O<sub>2</sub> on Rh(111) precovered with 3/4 ML O under -2% strain by the mean of r2SCAN and BEEF-vdW → energy barrier for O<sub>2</sub> dissociation 1.08 eV, dissociative adsorption energy of O<sub>2</sub> -0.24 eV, surface work function (WF) before interaction with the incident O<sub>2</sub> 6.75 eV
O<sub>2</sub>/Mo(110) (clean surface) by BEEF-vdW (VASP, free layers: 2, k points: 12, layers: 4) → energy barrier for O<sub>2</sub> dissociation 0.00 eV, dissociative adsorption energy of O<sub>2</sub> -7.78 eV, surface work function (WF) before interaction with the incident O<sub>2</sub> 4.77 eV
O<sub>2</sub>/Pt(111) (clean surface) by r2SCAN (VASP) → energy barrier for O<sub>2</sub> dissociation 0.00 eV, dissociative adsorption energy of O<sub>2</sub> -2.33 eV, surface work function (WF) before interaction with the incident O<sub>2</sub> 5.79 eV
O<sub>2</sub>/Ru(0001) (clean surface) by the mean of r2SCAN and BEEF-vdW → energy barrier for O<sub>2</sub> dissociation 0.00 eV, dissociative adsorption energy of O<sub>2</sub> -5.49 eV, surface work function (WF) before interaction with the incident O<sub>2</sub> 5.12 eV
O<sub>2</sub> on monolayer palladium supported on gold (111) with 1/4 monolayer of adsorbed oxygen by the mean of r2SCAN and BEEF-vdW → energy barrier for O<sub>2</sub> dissociation 0.57 eV, dissociative adsorption energy of O<sub>2</sub> -1.66 eV, surface work function (WF) before interaction with the incident O<sub>2</sub> 5.76 eV